Calculated properties

Task: estimate the r2SCAN+rVV10 result for the reaction N-H* + Ru(EtCp)2 → N-Ru(EtCp)* + EtCpH (Ru(EtCp)2 = bis(ethylcyclopentadienyl)ruthenium) at a full inhibitor layer of pinacolborane (bound by HBpin + H* → BC6H12O2* + H2; 1.7 per nm²), less one molecule per cell, on amorphous Si₃N₄, surface groups: 4.3 NH₂/nm² + 4.3 NH/nm² (supercell area of 1.16 nm²) (remark: one patch of a glass that a learned potential made; the slab has a lower form).
Answer: partial charge of the reacting N atom at the transition state from Bader analysis -1.62 e, partial charge of the reacting H atom at the transition state from Bader analysis 0.29 e, partial charge of the reacting Ru atom at the transition state from Bader analysis 0.80 e and partial charge of the reacting C atom at the transition state from Bader analysis -0.16 e

Q: What does rev-vdW-DF2//r2SCAN+rVV10 give for tricarbonyl(trimethylenemethane)ruthenium adsorbed on a full inhibitor layer of p-toluidine (bound by toluidine → C7H8N* + ½ H2; 1.9 per nm²), less one molecule per cell, on clean Ru(0001) surface (supercell area of 1.57 nm²) (remark: not checked against measurements)?
A: The adsorption energy for molecular (undissociated) adsorption, negative if favorable is -3.39 eV.

Task: estimate the transition-state theory on HSE06-D3(BJ)//r2SCAN+rVV10 result for the reaction [C6H6N]* + Ru(tmm)(CO)3 → [C6H6N]Ru(tmm)(CO)2* + CO (Ru(tmm)(CO)3 = tricarbonyl(trimethylenemethane)ruthenium) at a full inhibitor layer of aniline (bound by aniline + OH* → C6H6N* + H2O; 3.6 per nm²) on native cobalt oxide, modelled as wurtzite CoO(0001) with 5.7 bridging OH/nm² (1.40 nm² surface unit cell, gas-phase pressure of 10 Pa) (remark: not checked against measurements; from a constrained structure, not a true saddle; the final products' energy is unknown; with estimated vibrations).
Answer: log10 of the net turnover frequency in s⁻¹ at 150 °C, neglecting competing reactions -43.3, log10 of the net turnover frequency in s⁻¹ at 250 °C, neglecting competing reactions -35.2 and log10 of the net turnover frequency in s⁻¹ at 350 °C, neglecting competing reactions -29.6

Q: What does transition-state theory on ωB97M-V//r2SCAN+rVV10 give for the reaction Ru(EtCp)2 → Ru(EtCp)* + EtCp* (Ru(EtCp)2 = bis(ethylcyclopentadienyl)ruthenium) on amorphous HfO₂ with no terminating surface groups (1.19 nm² surface unit cell, gas-phase pressure of 10 Pa) (remark: r2SCAN+rVV10 missed its lab check on sticking probabilities; a lower path may exist; one patch of a glass that a learned potential made)?
A: The log10 of the back-reaction rate constant in s⁻¹ at 250 °C is -4.7.